PBE run on D022-TiGa3 in I4/mmm, (100) surface, 5.7 Å film finished: specific surface energy = 1.41 J m⁻²
PBEsol run on TiMo3N2 in Imm2, (010) surface, 4.2 Å film finished: specific surface energy = 2.12 J m⁻²
WC run on Hf2S7Sn2Te in Cm, Hf-site Sb (Sb_Hf), 1-in-4 replacement finished: theoretical E_LUMO − E_HOMO = 0.000 eV
HSE06@PBE run on HfZr3O8 in Pmm2, neutral O vacancy (site 4 of 6), 24-atom cell finished: theoretical widest gap in the density of states around E_F = 3.404 eV, theoretical E_LUMO − E_HOMO = 1.967 eV
MACE-MPA-0 (machine-learned potential) run on Cu2Pt in I4/mmm (remark: doubtful: it relaxed to a cell whose proportions differ from the given one's by over 8%) finished: enthalpy of formation = -0.11 eV per atom
r²SCAN run on CHf2N(010) in Pmmn, slab thickness = 4.6 Å (remark: doubtful: it includes the strain energy of another functional's geometry) finished: specific surface energy = 1.98 J m⁻²
HSE06@PBE run on SrCaZn4P4 in C2/m, (010) surface, 6.0 Å film finished: theoretical E_g = 1.55 eV
PBE run on AgAl3(001) in C2/m, slab thickness = 4.8 Å finished: theoretical E_g = 0.00 eV
PBE run on beta-Ge3N4 in P63/m, (0001) surface, 4.6 Å film finished: ionization energy = 6.06 eV
PBEsol run on AsNb(110) in I41md, slab thickness = 7.3 Å finished: WF = 4.10 eV
PBE run on SSc4SeTe4, 2D form finished: enthalpy of formation = -1.24 eV per atom
PBEsol+D3(BJ) run on ε-InSe, 2D form, 2-layer slab finished: ionization energy = 5.62 eV
HSEsol run on delafossite AgInO2(11-20) in R-3m, slab thickness = 6.6 Å finished: theoretical E_g = 1.75 eV; vs experiment: bulk AgInO2 (α, delafossite, R-3m): band gap = 1.92 eV
PBE+D3(BJ) run on S8SnTi3 in P-3m1 finished: cell volume per atom = 19.3 Å^3/atom
HSE06 run on BGeLiO4(100) in I-4, slab thickness = 9.0 Å finished: theoretical min. direct gap = 5.270 eV
PBEsol run on AlCScTe(11-20) in R3m, slab thickness = 3.8 Å finished: E_vac − E_CBM = 3.70 eV